{"formula": "Ta2CSn", "sg": "R-3m", "xc": "GGA-PBEsol", "C44 [GPa]": -5.00, "unscreened plasma energy averaged over polarisation directions [eV]": 6.000, "ħω_p,ab [eV]": 6.030, "c-axis Drude plasma frequency [eV]": 5.939, "direction-averaged ρλ [10⁻¹⁶ Ω m²]": 8.978, "basal-plane ρλ [10⁻¹⁶ Ω m²]": 9.305}
{"formula": "TaCu3", "sg": "P-6m2", "xc": "MACE-MPA-0 (machine-learned potential)", "C44 [GPa]": 32.38, "polycrystalline Poisson's ratio ν (Hill average)": 0.418, "longitudinal wave velocity of the polycrystalline aggregate [km/s]": 3.582, "polycrystalline shear wave velocity [km/s]": 1.341, "Debye temperature ΘD from the average sound velocity [K]": 188.7}
{"formula": "ZrNbSi2As2", "sg": "P4mm", "xc": "PET-OMat-S (machine-learned potential)", "C44 [GPa]": 69.08, "polycrystalline Poisson's ratio ν (Hill average)": 0.238, "longitudinal wave velocity of the polycrystalline aggregate [km/s]": 6.192, "polycrystalline shear wave velocity [km/s]": 3.629, "Debye temperature ΘD from the average sound velocity [K]": 463.0}
{"formula": "KLiAl2Si2", "sg": "P4mm", "xc": "SevenNet-0 (machine-learned potential)", "C44 [GPa]": 4.38, "polycrystalline Poisson's ratio ν (Hill average)": 0.318, "longitudinal wave velocity of the polycrystalline aggregate [km/s]": 4.164, "polycrystalline shear wave velocity [km/s]": 2.152, "Debye temperature ΘD from the average sound velocity [K]": 250.6}